ZnHg₃Cd₂S₆ (P3m1), Cl-for-S substitution (Cl(S)) (site 5 of 6), sublattice concentration 1/24 by SevenNet-0 (machine-learned potential) → ΔE_sub -0.73 eV
Sb₂STe₂ (P2/m) by PET-OMAD-S+D3(BJ) (machine-learned potential) → min. optical phonon freq. at Γ (imag. as negative) 42.76 cm^-1
Ga₈Ag₆Pd₂Sr₃Ba (Fmm2) by PET-MAD-S 1.6 (machine-learned potential) → GH 21.41 GPa, isotropic Young's modulus in the Voigt–Reuss–Hill (VRH) scheme 57.49 GPa, maximum phonon frequency at Γ (simulation cell) 197.2 cm^-1, polycrystalline Poisson's ratio ν (Hill average) 0.342, speed of sound (longitudinal, polycrystalline) 3.589 km s⁻¹, S-wave velocity of the polycrystalline material 1.757 km s⁻¹
BiRhSr(010) slab (P2₁/m), t_film = 9.0 Å by r2SCAN+SOC → WF 3.84 eV
In₆Mg₂SrBa (C222) by LDA (remark: doubtful: it includes the strain energy of another functional's geometry) → formation energy referenced to the I4̄m2 phases of SrMgIn₃ and BaMgIn₃ 2.559 meV/atom
Sn4PtS10 (C2/m) by SevenNet-0+D3(BJ) (machine-learned potential) → formation energy per atom -0.51 eV atom⁻¹
Sc₃Sb₂S(101̄0) slab (P3̄m1), t_film = 13.6 Å by optB88-vdW (remark: doubtful: it includes the strain energy of another functional's geometry) → γ_surf 1.31 J m-2
CuWTi₂ (P4/mmm), neutral Cu-site vacancy (V(Cu)), supercell size: 32 atoms, reference: pure elements by HSE06 (remark: doubtful: it includes the strain energy of another functional's geometry) → ΔEf 1.52 eV
BaAu2O2 (I41/amd), neutral H interstitial, 30-atom cell by r2SCAN+rVV10 → M_tot per cell 1 μB, largest single-site spin moment (m_max) 0.158 μB
ZnRhSr, thin film exposing the (100) face, film thickness ~9 Å, plane indexed on the ordered lattice by PBEsol → length of lattice vector a 4.495 Å, b lattice parameter 6.787 Å, average nearest-neighbor distance 2.624 Å, thickness excluding van der Waals radii 7.028 Å
antiperovskite InLa₃O (Pm3̄m) by v2-sregTM → density of states within about 0.4 eV of the Fermi energy 0.688 states/eV per atom
HfNbZn2 (P4/mmm), neutral Zn vacancy, 32-atom cell, from the pure elements by HSE06 (remark: doubtful: it includes the strain energy of another functional's geometry) → ΔEf 2.48 eV
NbTiCAs (P3̄m1), neutral antisite Nb on the As sublattice (Nb(As)), supercell size: 32 atoms by PBEsol → density of states within about 0.4 eV of the Fermi energy 0.377 states/eV per atom
L12 Pt₃Ti, Au-for-Ti substitution (Au(Ti)), sublattice concentration 1/8 by HSE06 (remark: doubtful) → density of states within about 0.4 eV of the Fermi energy 0.333 states/eV per atom
Bi₂Y₆SbO₆ (Fmmm) by MS0 (remark: doubtful: it includes the strain energy of another functional's geometry) → formation energy per atom -2.91 eV atom⁻¹
LuCoH3 (Cmcm), (100) surface, 7.1 Å film by BEEF-vdW → computed minimum direct energy gap 0.398 eV
HgSbP(112̄0) slab (P3m1), t_film = 3.8 Å by HSE06 → electron affinity 3.89 eV
Ga₅NiIr₆(001) slab (Immm), t_film = 6.4 Å by PBEsol → density of states within about 0.2 eV of the Fermi energy 0.700 states/eV per atom, largest single-site spin moment (m_max) 0.000 μB
Ba₂PbSr₃B₂N₆ (I4mm) by r2SCAN → D_calc 5.304 g/cm3, average nearest-neighbor distance 1.988 Å, length of lattice vector a 5.647 Å, lattice parameter c 16.70 Å, nearest-neighbor distance averaged over Sr atoms 2.464 Å, nearest-neighbor distance averaged over Pb atoms 2.200 Å
Ga₂In₂S₅Se (C2) by PBE0 → computed largest gap near EF 1.542 eV, computed electronic gap between occupied and empty levels 1.542 eV
A15 trimolybdenum silicide by HSE06 → bulk modulus K 278 GPa
InScLa (P4/nmm), Cd-for-In substitution (Cd(In)), sublattice concentration 1/8 by LDA → density of states within about 0.4 eV of the Fermi energy 1.232 states/eV per atom
YSI, Br-for-S substitution (Br(S)) in a sheet, sublattice concentration 1/12 by r2SCAN (remark: doubtful) → WF 3.82 eV
CrMgRbF₆ (P312) by HSE06 → length of lattice vector a 5.254 Å, lattice parameter c 6.133 Å, D_calc 3.123 g/cm3, average nearest-neighbor distance 2.026 Å, shortest interatomic distance 1.915 Å